C6H4N4O3Zn in P21/c; r²SCAN+rVV10; electrons per atom (filled shells, Zn 3d) 9.9; band centre from the valence band top (filled shells, Zn 3d) -4.41 eV; electrons per atom (filled shells, C 2p) 2.7; band centre from the valence band top (filled shells, C 2p) -5.13 eV; electrons per atom (filled shells, O 2p) 4.8; band centre from the valence band top (filled shells, O 2p) -3.03 eV